DFT results

Q: What does r2SCAN+rVV10 give for Sr3PbSe4 (strontium lead selenide) (I4/mmm, no. 139)?
A: The theoretical density is 5.42 g/cm3, the formation energy ΔE_cp relative to the most competing phases is 3 meV/atom and the cohesive energy per atom is 4.43 eV/atom.

Q: What does DFT-r2SCAN give for LaPtP (lanthanum platinum phosphide) (P6_3/mmc, no. 194)?
A: The E_form is -1.6 eV/atom.

Q: What does DFT-r2SCAN give for Sm2YCuO5 (samarium yttrium copper oxide) (P2_1/m, no. 11)?
A: The E_form is -3.2 eV/atom.

Task: estimate the DFT-r2SCAN result for YV4S8 (P63/mmc).
Answer: incompressibility 69 GPa